formula; symmetry; system; theory; DOS within ~0.4 eV of E_F [states/eV per atom]; spin polarization near the Fermi level [%]; cell spin magnetic moment [μ_B]; maximum local spin moment [μ_B]
Gd4Sb3; I-43d; Sn_Sb defect, 1/12 substitution; SOGGA; 2.653; -72.25; 119.9; 6.965